Computed values

Calculations on the reaction O-H* + SiMe3(NMe2) → O-SiMe3* + HNMe2 (first ligand exchange) on amorphous InGaZnO4 with 6.9 OH per nm² (1.16 nm² cell) with r2SCAN+rVV10 (remark: not checked against measurements; one patch of a glass that a learned potential made) yield a precursor-state adsorption energy before reaction (negative = bound) of -1.02 eV, a reaction energy after desorption of the gaseous product, relative to the separated reactants of -0.94 eV, an energy of the separated products relative to the separated reactants, at the best site found of -1.07 eV, a reaction energy excluding product desorption (separated reactants to adsorbed products) of -1.50 eV and an E_des (product) of 0.56 eV. With RPBE//r2SCAN+rVV10, we obtain for the ligand transfer O* + CCl4 → O-CCl3* + Cl*, which hands Cl to a top Hf atom (originally bonded to 6 O) on bare monoclinic HfO2(-111) (1.31 nm² cell) (remark: not checked against measurements) an adsorption energy of the unreacted molecule (negative = exothermic) of 0.38 eV. Calculations on the ligand transfer F* + Zn(C2H5)2 → C2H5* + ZnF(C2H5), which hands C2H5 to a top Ga atom (originally bonded to 3 F and 2 O) on fluorinated β-Ga2O3(010), with 11.6 F per nm² (1.37 nm² cell) with HSE06-D3(BJ)//r2SCAN+rVV10 (remark: not checked against measurements; its electronic state is in doubt; the surface is metastable, as it has a lower form) yield an adsorption energy of the unreacted molecule (negative = exothermic) of -0.74 eV. Calculations on the etch step (*Si)2Si(OH)2 + H2O(g) → (*Si)Si(OH)3 + *SiH (H2O breaking the Si-Si back bond; once the site has reacted with 1 H2O) on Si(100)-(2×1), with one H on each dimer atom (1.18 nm² cell) with r2SCAN+rVV10 (remark: not checked against measurements) yield an adsorption energy of the unreacted molecule (negative = exothermic) of -0.50 eV and an E(product) − E(separated reactants) of -0.91 eV. With HSE06-D3(BJ)//r2SCAN+rVV10, we obtain for the etch step (*O)3Ti(OH) + HF(g) → (*O)3TiF + H2O(g) (HF replacing OH; Ti in place of the reacting Si atom) on α-cristobalite SiO2(101) with 4.9 single silanols per nm² (1.63 nm² cell) (remark: not checked against measurements; a lower adsorbed state, with the proton already passed, may exist) an adsorption energy of the pre-reaction complex (negative if exothermic) of -0.61 eV. With rev-vdW-DF2//r2SCAN+rVV10, we obtain for the reaction SiH2Cl2(g) → SiHCl2* + H* (dissociative adsorption; SiHCl2 goes to the P atom and H to the Ge atom) at the two atoms of one dimer (bare Ge and bare P) on clean (001) surface of germanium with 2×1 periodicity (2.56 nm² slab cell) (remark: not checked against measurements) a precursor-state adsorption energy before reaction (negative = bound) of -0.44 eV and an energy of the product relative to the separated reactants of -1.30 eV. Calculations on the etch step F2(g) → F (on a further Ge) + F (on the site's own Ge), with none of the surface's bonds parted (the first reaction of F2 near the Ge-Si dimer bond of (*Ge)2(*SiF)GeF) on Si0.5Ge0.5(100)-(2×1), with one F on each dimer atom (1.22 nm² cell) with r2SCAN+rVV10 (remark: not checked against measurements; one random arrangement of the alloy) yield an adsorption energy of the unreacted molecule (negative = exothermic) of -0.22 eV. Calculations on the reaction SiHCl3(g) → SiCl3* + H* (dissociative adsorption; SiCl3 goes to the C atom and H to the Si atom) at an atom of a step's edge and the lower terrace's nearest (bare C and bare Si) on otherwise H-terminated 4H-SiC(0001) with bilayer steps (2.62 nm² slab cell) with HSE06-D3(BJ)//r2SCAN+rVV10 (remark: not checked against measurements) yield a precursor-state adsorption energy before reaction (negative = bound) of -0.58 eV and an energy of the product relative to the separated reactants of -3.05 eV. Calculations on the reaction Ge-H* + MoO2Cl2 → Ge-MoO2Cl* + HCl (ligand exchange on a hydrogen-ended surface) on H-terminated Ge(111) with one H per top-layer Ge atom (1.25 nm² slab cell) with rev-vdW-DF2//r2SCAN+rVV10 (remark: not checked against measurements) yield a precursor-state adsorption energy before reaction (negative = bound) of -0.28 eV, a reaction energy after desorption of the gaseous product, relative to the separated reactants of 0.42 eV, a reaction energy excluding product desorption (separated reactants to adsorbed products) of 0.40 eV and an E_des (product) of 0.02 eV. With RPBE//r2SCAN+rVV10, we obtain for the reaction N-MoCl4* + NH3 → N-MoCl3(NH2)* + HCl (co-reactant's ligand exchange; following N-H* + MoCl5 → N-MoCl4* + HCl; the grafted Mo is bonded to one N of the surface; one surface proton has also moved) on β-Si3N4(0001) surface with 6.0 NH2/nm² and 6.0 NH/nm² (1.50 nm² slab cell) (remark: not checked against measurements) a precursor-state adsorption energy before reaction (negative = bound) of -0.36 eV. Calculations on the reaction OH* + EtSH → SEt* + H2O (surface group's replacement) on hydroxylated (0001) surface of α-Al2O3 with a bridging OH density of 15.3 nm⁻² (1.37 nm² slab cell) with rev-vdW-DF2//r2SCAN+rVV10 (remark: not checked against measurements) yield a precursor-state adsorption energy before reaction (negative = bound) of -0.48 eV and an energy of the separated products relative to the separated reactants, at the best site found of 1.11 eV. Calculations on the reaction SiMe3Cl → SiMe3* + Cl* (dissociative adsorption) on bare TiN film surface, (100) orientation (1.16 nm² slab cell) with r2SCAN+rVV10 (remark: not checked against measurements; its electronic state is in doubt) yield a precursor-state adsorption energy before reaction (negative = bound) of -0.70 eV. With RPBE//r2SCAN+rVV10, we obtain for the etch step *TiCl2 + HCl(g) → *TiCl2-Cl + H (on 1 O) (HCl splitting its H-Cl bond) on rutile TiO2(110) slab chlorinated to 2.6 terminal Cl and 2.6 bridging Cl per square nanometer (starting coordination of one Ti at the site: 4 O at 1.83, 1.84, 1.96, 2.01 Å + 2 Cl at 2.47, 2.50 Å, A_cell = 1.15 nm²) (remark: not checked against measurements; includes the strain of a crowded layer; sensitive to the slab's thickness) an adsorption energy of the unreacted molecule (negative = exothermic) of 0.17 eV. With RPBE//r2SCAN+rVV10, we obtain for the reaction Hf(NMe2)4 → Hf(NMe2)3* + NMe2* (dissociative adsorption) on bare InAs film surface, (110) orientation (1.57 nm² slab cell) (remark: not checked against measurements) a precursor-state adsorption energy before reaction (negative = bound) of 0.74 eV and a reaction energy for the lowest-energy site found, from separated reactants to product of 1.10 eV.